Simulation summary

At the PET-OMAD-S+D3(BJ) (machine-learned potential) level, Cd₃STeSe (Pmm2) (superlattice, 1/1 stacking) shows a shear modulus (Hill average) of 13.98 GPa, a Young's modulus (Hill average) of 38.64 GPa, a Poisson's ratio (Hill average) of 0.382, a longitudinal speed of sound in a polycrystal of 3.572 km/s, a transverse speed of sound in a polycrystal of 1.563 km/s and an elastic Debye temperature of 173.4 K. At the MACE-MPA-0 (machine-learned potential) level, GaInCu₂O₄ (P6̄m2) (superlattice, 2/2 stacking) shows a shear modulus (Hill average) of 44.06 GPa, a Young's modulus (Hill average) of 118.6 GPa, a Poisson's ratio (Hill average) of 0.346, a longitudinal speed of sound in a polycrystal of 5.580 km/s, a transverse speed of sound in a polycrystal of 2.705 km/s and an elastic Debye temperature of 385.4 K. At the MACE-MPA-0 (machine-learned potential) level, CdMgSi₂P₄ (I4̄) shows a shear modulus (Hill average) of 30.83 GPa, a Young's modulus (Hill average) of 82.07 GPa, an elastic constant C11 of 125.9 GPa, an elastic constant C12 of 70.86 GPa, an elastic constant C13 of 66.74 GPa and an elastic constant C33 of 86.05 GPa. According to PET-OMat-S (machine-learned potential), NiCoGe₄ (P4/mmm) has a shear modulus (Hill average) of 34.25 GPa, a Young's modulus (Hill average) of 94.17 GPa, an elastic constant C11 of 168.0 GPa, an elastic constant C12 of 109.0 GPa, an elastic constant C13 of 99.16 GPa and an elastic constant C33 of 177.2 GPa. At the SevenNet-l3i5 (machine-learned potential) level, AuLiMg₂ (P3̄m1) (superlattice, 3/3 stacking) shows a shear modulus (Hill average) of 8.78 GPa, a Young's modulus (Hill average) of 24.71 GPa, a Poisson's ratio (Hill average) of 0.407, a longitudinal speed of sound in a polycrystal of 3.159 km/s, a transverse speed of sound in a polycrystal of 1.251 km/s and an elastic Debye temperature of 159.0 K. According to SevenNet-l3i5 (machine-learned potential), Ti₂LiO₃ (P3̄m1) has a shear modulus (Hill average) of 47.94 GPa, a Young's modulus (Hill average) of 128.5 GPa, an elastic constant C11 of 221.5 GPa, an elastic constant C12 of 124.5 GPa, an elastic constant C13 of 94.75 GPa and an elastic constant C33 of 162.9 GPa. According to PET-OMat-S (machine-learned potential), Ni₂PtPdCo₂ (P3m1) (superlattice, 1/1 stacking) has a shear modulus (Hill average) of 89.60 GPa, a Young's modulus (Hill average) of 233.2 GPa, an elastic constant C11 of 347.1 GPa, an elastic constant C12 of 141.6 GPa, an elastic constant C13 of 108.8 GPa and an elastic constant C33 of 346.7 GPa. According to MEAM (force field), FeMnNi₂ (P6̄m2) (superlattice, 1/1 stacking) has a shear modulus (Hill average) of 67.02 GPa, a Young's modulus (Hill average) of 177.7 GPa, an elastic constant C11 of 273.4 GPa, an elastic constant C12 of 136.5 GPa, an elastic constant C13 of 109.2 GPa and an elastic constant C33 of 276.4 GPa. According to rev-vdW-DF2, WTaSe₂S₂ (P6̄m2) (superlattice, 2/2 stacking) has a shear modulus (Hill average) of 32.83 GPa, a Young's modulus (Hill average) of 81.74 GPa, an elastic constant C11 of 193.9 GPa, an elastic constant C12 of 49.76 GPa, an elastic constant C13 of 11.00 GPa and an elastic constant C33 of 53.78 GPa. At the PET-MAD-S 1.6+D3(BJ) (machine-learned potential) level, ZrHfS₂Se₂ (P3m1) (superlattice, 1/1 stacking) shows a shear modulus (Hill average) of 22.00 GPa, a Young's modulus (Hill average) of 54.39 GPa, an elastic constant C11 of 127.1 GPa, an elastic constant C12 of 24.36 GPa, an elastic constant C13 of 9.82 GPa and an elastic constant C33 of 33.15 GPa. At the SevenNet-0+D3(BJ) (machine-learned potential) level, BeBrCl (Ima2) (1 + 1 superlattice) shows a shear modulus (Hill average) of 7.19 GPa, a Young's modulus (Hill average) of 17.67 GPa and a Poisson's ratio (Hill average) of 0.229. According to MACE-MPA-0 (machine-learned potential), Mg3AsP (P-3m1) (2 + 2 superlattice) has a shear modulus (Hill average) of 14.28 GPa, a Young's modulus (Hill average) of 39.61 GPa, an elastic constant C11 of 92.86 GPa, an elastic constant C12 of 60.01 GPa, an elastic constant C13 of 32.59 GPa and an elastic constant C33 of 93.96 GPa. According to PET-OMat-S (machine-learned potential), IrAgCo₆ (P6̄m2) (superlattice, 1/1 stacking) has a shear modulus (Hill average) of 70.01 GPa, a Young's modulus (Hill average) of 184.3 GPa, a highest zone-centre vibration of the computed cell of 258.1 cm⁻¹, a Poisson's ratio (Hill average) of 0.316, a longitudinal speed of sound in a polycrystal of 4.844 km/s and a transverse speed of sound in a polycrystal of 2.512 km/s. At the MACE-MPA-0 (machine-learned potential) level, SnHfBaSrO₆ (P4mm) (superlattice, 1/1 stacking) shows a shear modulus (Hill average) of 89.56 GPa, a Young's modulus (Hill average) of 223.1 GPa, a highest zone-centre vibration of the computed cell of 719.7 cm⁻¹, a Poisson's ratio (Hill average) of 0.246, a longitudinal speed of sound in a polycrystal of 6.098 km/s and a transverse speed of sound in a polycrystal of 3.541 km/s. At the MACE-MPA-0 (machine-learned potential) level, ZnMgCd₂O₄ (P4̄m2) (superlattice, 1/1 stacking) shows a shear modulus (Hill average) of 28.28 GPa, a Young's modulus (Hill average) of 77.69 GPa, an elastic constant C11 of 157.0 GPa, an elastic constant C12 of 56.13 GPa, an elastic constant C13 of 92.77 GPa and an elastic constant C33 of 124.4 GPa. At the PBE level, CaH₂ (Fm3̄m) shows a shear modulus (Hill average) of 32.17 GPa, a Young's modulus (Hill average) of 77.24 GPa, an elastic constant C11 of 92.82 GPa, an elastic constant C12 of 18.09 GPa, an elastic constant C44 of 29.10 GPa and a Poisson's ratio (Hill average) of 0.201.